Calculated properties

TlPbMnCl5 in C2/c, monoclinic by r2SCAN+U+rVV10 -> thallium electric field gradient (Vzz) 13.3 ×10²¹ V/m², EFG asymmetry parameter η at the Tl site 0.29, lead electric field gradient (Vzz) -18.1 ×10²¹ V/m², EFG asymmetry parameter η at the Pb site 0.06, manganese electric field gradient (Vzz) 1.74 ×10²¹ V/m², EFG asymmetry parameter η at the Mn site 0.98
K3Ce2AcS6 in C2/m, monoclinic by r2SCAN+rVV10 -> actinium electric field gradient (Vzz) 17.1 ×10²¹ V/m², EFG asymmetry parameter η at the Ac site 0.03
SnGeO3 in R-3, rhombohedral by DFT (r2SCAN) -> tin electric field gradient (Vzz) -24.7 ×10²¹ V/m², EFG asymmetry parameter η at the Sn site 0.29, germanium electric field gradient (Vzz) -3.36 ×10²¹ V/m², EFG asymmetry parameter η at the Ge site 0.66, Ge quadrupolar coupling magnitude 15.9 MHz, highest NQR transition frequency for Ge 2.56 MHz
Sr10RhRu4O20 in I4/m, tetragonal by DFT (r2SCAN) -> rhodium electric field gradient (Vzz) -5.45 ×10²¹ V/m², EFG asymmetry parameter η at the Rh site 0.00, ruthenium electric field gradient (Vzz) 4.97 ×10²¹ V/m², EFG asymmetry parameter η at the Ru site 0.18, Ru quadrupolar coupling magnitude 55.3 MHz, highest NQR transition frequency for Ru 16.5 MHz
Fr2EuAgF6 in Fm-3m, cubic by DFT (r2SCAN) -> francium electric field gradient (Vzz) -0.01 ×10²¹ V/m², EFG asymmetry parameter η at the Fr site 0.30, silver electric field gradient (Vzz) -0.63 ×10²¹ V/m², EFG asymmetry parameter η at the Ag site 0.10, fluorine electric field gradient (Vzz) 3.30 ×10²¹ V/m², EFG asymmetry parameter η at the F site 0.06
Sc3RhAl3Si2 in P-62m, hexagonal by DFT (r2SCAN) -> scandium electric field gradient (Vzz) 1.35 ×10²¹ V/m², EFG asymmetry parameter η at the Sc site 0.54, Sc quadrupolar coupling magnitude 7.19 MHz, highest NQR transition frequency for Sc 1.49 MHz, rhodium electric field gradient (Vzz) 2.07 ×10²¹ V/m², EFG asymmetry parameter η at the Rh site 0.00
Mg2CrTiN4 in P2/m, monoclinic by DFT (r2SCAN) -> chromium electric field gradient (Vzz) 3.85 ×10²¹ V/m², EFG asymmetry parameter η at the Cr site 0.57, Cr quadrupolar coupling magnitude 13.9 MHz, highest NQR transition frequency for Cr 7.35 MHz, titanium electric field gradient (Vzz) 1.48 ×10²¹ V/m², EFG asymmetry parameter η at the Ti site 0.58
Ba2Cu4InGe3 in P-4m2, tetragonal by DFT (r2SCAN) -> barium electric field gradient (Vzz) 3.45 ×10²¹ V/m², EFG asymmetry parameter η at the Ba site 0.62, Ba quadrupolar coupling magnitude 19.7 MHz, highest NQR transition frequency for Ba 10.5 MHz, indium electric field gradient (Vzz) -9.83 ×10²¹ V/m², EFG asymmetry parameter η at the In site 0.00
AcAlNpO6 in P312, trigonal by r2SCAN+U -> aluminum electric field gradient (Vzz) -0.22 ×10²¹ V/m², EFG asymmetry parameter η at the Al site 0.00, Al quadrupolar coupling magnitude 0.765 MHz, highest NQR transition frequency for Al 0.230 MHz, actinium electric field gradient (Vzz) -27.8 ×10²¹ V/m², EFG asymmetry parameter η at the Ac site 0.00
CuSn in Pnma, orthorhombic by DFT (r2SCAN) -> copper electric field gradient (Vzz) 2.54 ×10²¹ V/m², EFG asymmetry parameter η at the Cu site 0.62, Cu quadrupolar coupling magnitude 13.5 MHz, highest NQR transition frequency for Cu 7.18 MHz, tin electric field gradient (Vzz) -8.82 ×10²¹ V/m², EFG asymmetry parameter η at the Sn site 0.12
CsCdBi in P4/nmm, tetragonal by r2SCAN+rVV10 -> bismuth electric field gradient (Vzz) -4.85 ×10²¹ V/m², EFG asymmetry parameter η at the Bi site 0.00, Bi quadrupolar coupling magnitude 49.5 MHz, highest NQR transition frequency for Bi 8.26 MHz
blödite-type Na2Mn(SO4)2·4H2O by r2SCAN+U -> sodium electric field gradient (Vzz) -0.67 ×10²¹ V/m², EFG asymmetry parameter η at the Na site 0.39, Na quadrupolar coupling magnitude 1.70 MHz, highest NQR transition frequency for Na 0.869 MHz, manganese electric field gradient (Vzz) -1.72 ×10²¹ V/m², EFG asymmetry parameter η at the Mn site 0.51
LaCr3Ti4O12 in Im-3, cubic by r2SCAN+U -> lanthanum electric field gradient (Vzz) 0.00 ×10²¹ V/m², chromium electric field gradient (Vzz) 1.66 ×10²¹ V/m², EFG asymmetry parameter η at the Cr site 0.81, Cr quadrupolar coupling magnitude 6.04 MHz, highest NQR transition frequency for Cr 3.33 MHz, titanium electric field gradient (Vzz) -2.71 ×10²¹ V/m²
CaLa3Ge2 in Pmc21, orthorhombic by DFT (r2SCAN) -> calcium electric field gradient (Vzz) -0.26 ×10²¹ V/m², EFG asymmetry parameter η at the Ca site 0.55, Ca quadrupolar coupling magnitude 0.261 MHz, highest NQR transition frequency for Ca 0.054 MHz
CaAu4ZnGa2 in R-3m, rhombohedral by DFT (r2SCAN) -> calcium electric field gradient (Vzz) 0.25 ×10²¹ V/m², EFG asymmetry parameter η at the Ca site 0.00, Ca quadrupolar coupling magnitude 0.249 MHz, highest NQR transition frequency for Ca 0.053 MHz, zinc electric field gradient (Vzz) 2.51 ×10²¹ V/m², EFG asymmetry parameter η at the Zn site 0.00
BaAcSbTe in R3m by r2SCAN+rVV10 -> antimony electric field gradient (Vzz) 2.40 ×10²¹ V/m², EFG asymmetry parameter η at the Sb site 0.00, Sb quadrupolar coupling magnitude 31.5 MHz, highest NQR transition frequency for Sb 9.46 MHz, tellurium electric field gradient (Vzz) -2.19 ×10²¹ V/m², EFG asymmetry parameter η at the Te site 0.00
Ti2TaIr in P42/mmc by DFT (r2SCAN) -> titanium electric field gradient (Vzz) 5.10 ×10²¹ V/m², EFG asymmetry parameter η at the Ti site 0.27, Ti quadrupolar coupling magnitude 30.5 MHz, highest NQR transition frequency for Ti 6.48 MHz, tantalum electric field gradient (Vzz) 23.8 ×10²¹ V/m², EFG asymmetry parameter η at the Ta site 0.00
AlPaVO6 in P312 by DFT (r2SCAN) -> aluminum electric field gradient (Vzz) -0.49 ×10²¹ V/m², EFG asymmetry parameter η at the Al site 0.74, Al quadrupolar coupling magnitude 1.73 MHz, highest NQR transition frequency for Al 0.478 MHz, vanadium electric field gradient (Vzz) 6.04 ×10²¹ V/m², EFG asymmetry parameter η at the V site 0.15
Ni3Cu4Zn2 in C2/m, monoclinic by DFT (r2SCAN) -> zinc electric field gradient (Vzz) 1.41 ×10²¹ V/m², EFG asymmetry parameter η at the Zn site 0.34, Zn quadrupolar coupling magnitude 4.15 MHz, highest NQR transition frequency for Zn 1.22 MHz
ScZrMoO6 in P42nm, tetragonal by r2SCAN+U -> scandium electric field gradient (Vzz) 3.27 ×10²¹ V/m², EFG asymmetry parameter η at the Sc site 0.77, Sc quadrupolar coupling magnitude 17.4 MHz, highest NQR transition frequency for Sc 3.49 MHz, zirconium electric field gradient (Vzz) 9.15 ×10²¹ V/m², EFG asymmetry parameter η at the Zr site 0.46
Eu4OBr6 in P63mc, hexagonal by r2SCAN+rVV10 -> oxygen electric field gradient (Vzz) 0.57 ×10²¹ V/m², EFG asymmetry parameter η at the O site 0.00, O quadrupolar coupling magnitude 0.352 MHz, highest NQR transition frequency for O 0.106 MHz
CaRhAg in Imma, orthorhombic by DFT (r2SCAN) -> silver electric field gradient (Vzz) -13.7 ×10²¹ V/m², EFG asymmetry parameter η at the Ag site 0.14
La2Pd4Pt2Ge in I4/mmm by DFT (r2SCAN) -> lanthanum electric field gradient (Vzz) 5.00 ×10²¹ V/m², EFG asymmetry parameter η at the La site 0.00, La quadrupolar coupling magnitude 24.9 MHz, highest NQR transition frequency for La 5.34 MHz, palladium electric field gradient (Vzz) -8.60 ×10²¹ V/m², EFG asymmetry parameter η at the Pd site 0.26
CuTi4N2S in P-6m2, hexagonal by DFT (r2SCAN) -> copper electric field gradient (Vzz) -5.78 ×10²¹ V/m², EFG asymmetry parameter η at the Cu site 0.00, Cu quadrupolar coupling magnitude 30.8 MHz, highest NQR transition frequency for Cu 15.4 MHz, nitrogen electric field gradient (Vzz) 0.02 ×10²¹ V/m², sulfur electric field gradient (Vzz) 3.64 ×10²¹ V/m²